Simulation summary

* Zr2PdGa8 (P4/mmm): DFT (r2SCAN) number of electrons in occupied 4p states per Ga atom 2.0, barycentre of the filled part of the Ga 4p band referenced to the Fermi energy -4.22 eV
* CrHfIn₅ (P4/mmm): DFT (r2SCAN) bulk elastic modulus 70 GPa
* C₂₆H₂₂CuN₈O₁₂ (P1̄): r2SCAN+rVV10 number of electrons in occupied 3d states per Cu atom 9.3, centre of gravity of the occupied Cu 3d states with respect to the top of the valence band -2.13 eV, number of electrons in occupied 2p states per C atom 2.5, centre of gravity of the occupied C 2p states with respect to the top of the valence band -5.90 eV, number of electrons in occupied 2p states per O atom 4.7, centre of gravity of the occupied O 2p states with respect to the top of the valence band -4.71 eV
* C₁₄H₁₀Hg₂S₂ (P1̄): r2SCAN+rVV10 NN C–H separation 1.08 Å, shortest C–C distance 1.22 Å, NN C–S separation 1.73 Å, NN Hg–C separation 2.05 Å